With HISS, we obtain for TlNa2SbI6 (No. 146) a theoretical largest gap near EF of 2.647 eV and a theoretical energy of the lowest unoccupied state relative to the highest occupied state of 2.647 eV.